First-principles data

With PBEsol, we obtain for AlTaO4 (P-4m2) (remark: doubtful) an average electron effective mass of 0.79 m₀.
Calculations on Ta4RuS8 (P-3m1) with PBE+D3(BJ) yield a volume per atom of 17.3 A^3/atom.
Calculations on orthorhombic Sb2CO5 (Imm2) (3 GPa) with LDA yield a harmonic mean of the directional hole effective masses of 1.211 m₀.
Calculations on orthorhombic lead zirconium titanium oxide Pb3ZrTi2O9 (Pmm2) (+2% equibiaxial strain in (001), other strain components zero) with PBEsol yield a calculated lowest direct band-gap energy E_dir of 2.298 eV.
Calculations on tetragonal Ta-Nb-Ir compound TaNbIr2 (P4/mmm) ((001) plane strained biaxially by +1.6%) with PBEsol (remark: without LO-TO splitting) yield a highest Γ-point phonon frequency of 224 1/cm.
With LDA, we obtain for a 2D sheet of Ge2SSe (ε_biax = +2% in plane) a calculated bandgap energy of 1.19 eV.
With HSE06@PBE, we obtain for hexagonal Ba2CsAsCl2 (P-6m2) (uniaxial [11-20] strain of +0.75%) a calculated bandgap energy of 1.65 eV.
Calculations on tetragonal Cu2MgSiTe4 (I-4) with PBEsol yield a volume per atom of 27.3 A^3/atom.
Calculations on cubic titanium chromium carbide TiCrC2 (Fd-3m) with revPBE yield a calculated bandgap energy of 0.00 eV.
With r²SCAN+D3(BJ), we obtain for orthorhombic Cd4SeTe3 (Pmm2) a volume per atom of 33.0 A^3/atom.
With PBE, we obtain for orthorhombic scandium tantalum oxide ScTaO4 (Cmc21) a calculated lowest direct band-gap energy E_dir of 3.600 eV.
With PBE, we obtain for SiAs2O7 (P63/m) a formation energy from the elements of -1.53 eV per atom.
With r2SCAN, we obtain for hcp Au (+1.8% [1-100]/[0001] shear strain) a DOS within ~0.2 eV of E_F of 0.286 states/eV per atom, a Fermi velocity averaged over the Fermi surface of 13.78 10⁵ m/s, an energy relative to the unstrained structure of 0.458 meV atom⁻¹ and a shear stress of 0.476 GPa.
Experimentally, LiF (Fm-3m) has a shear modulus of 45.8 GPa (300 K, sqrt(C44(C11-C12)/2) from single-crystal constants), a Young's modulus of 91 GPa, a C11 of 112 GPa (293 K), a C12 of 42 GPa (300 K) and a C44 of 62.8 GPa (single crystal, 300 K, adiabatic). With PBE+D4, we obtain for cubic lithium fluoride LiF (Fm-3m) a Hill-averaged shear modulus G_H of 49.70 GPa, a Hill Young's modulus E_H of 121.0 GPa, an elastic stiffness coefficient c11 of 119.4 GPa, an elastic stiffness coefficient c12 of 47.23 GPa and an elastic stiffness coefficient c44 of 61.61 GPa.
With PET-OMat-S (machine-learned potential), we obtain for TiSiN2O (P21) (+1.5% biaxial strain in the (001) plane) a volume per atom of 14.4 A^3/atom.
Calculations on orthorhombic zirconium titanium germanide ZrTi9Ge6 (Amm2) with PBEsol yield a volume per atom of 16.0 A^3/atom.